Computed values

At the PET-MAD-S 1.6 (machine-learned potential) level, the (110) Cs₃H₂F surface (space group #139) (9.2 Å film) shows a surface formation energy of 0.1 J/m2.

At the PBEsol level, the (110) surface of KF (space group Pm-3m) (9.0 Å film) shows a surface formation energy of 0.3 J/m2.